{"compound": "FeSeO4", "space_group": "Pmn21, No. 31", "method": "HSE12", "remark": "not the ground state", "average electron effective mass [mₑ]": 0.42}